[r2SCAN+rVV10 with HSE06 band edges] Ag2SiTe4Zn [I-4, tetragonal], Te-site vacancy, optimal growth conditions for forming the defect (remark: further charges may be stable): formation energy with Fermi level in mid gap = 2.10 eV
[DFT-HSE06] rhombohedral samarium oxide fluoride, O-site vacancy (remark: further charges may be stable; 4f levels left out): transition level above valence band (-1/-2) = 5.77 eV, transition level below conduction band (-1/-2) = 0.47 eV
[DFT-r2SCAN] (0001)-oriented Mg2Pd3Sn surface [P-3m1, trigonal], top layer a half-occupied layer of Pd, then Mg, Pd and Mg: work function = 3.98 eV
[DFT-HSE06] AcBi3S6 [P2_1/m, monoclinic], Ac-site vacancy: transition level above valence band (-1/-3) = 0.87 eV, transition level below conduction band (-1/-3) = 1.17 eV